Computed values

## Sc3BiS6 (space group P21/m)
v2-sregTM results
calculated band gap: 1.67 eV

## CaRhGeSi2(100) slab (space group I4mm), 4.2 Å film
hybrid DFT (HSE06) results
remark: doubtful
mean density of states in a window of roughly ±0.2 eV centred on EF: 0.305 states/eV per atom

## TiWSi (space group Pnma), (001) surface, 8.0 Å film
DFT (r2SCAN) results
mean density of states in a window of roughly ±0.2 eV centred on EF: 0.572 states/eV per atom

## Zr2Sn (space group I4/mmm)
DFT-PBEsol results
remark: doubtful: the average over energy may be far from the value at the Fermi level itself, and can even change the other way
mean density of states in a window of roughly ±0.4 eV centred on EF: 0.885 states/eV per atom